With a mean-field microkinetic model on optB88-vdW//rev-vdW-DF2 (worse than guessing on published processes), we obtain for thermal ALD of W on W(110) using WCl6 and N2H4 (doses: 10 Pa for 2 s then 100 Pa for 10 s, with 5 s purges) (remark: this model missed its lab check; saturation is unsure, as dense layers rebuild the surface; no growth of W; that may be false, as this functional puts deposition too far uphill) a net W growth per cycle (400 °C) of 0.00 atoms/nm².